{"compound": "tetragonal La2Pd4SnP3", "space_group": "P-4m2, no. 115", "method": "r2SCAN meta-GGA", "imaginary part of the interband dielectric function at 0.5 eV": 68, "imaginary part of the interband dielectric function at 0.75 eV": 34, "imaginary part of the interband dielectric function at 1 eV": 24, "imaginary part of the interband dielectric function at 1.25 eV": 17, "imaginary part of the interband dielectric function at 1.5 eV": 15, "imaginary part of the interband dielectric function at 2 eV": 15}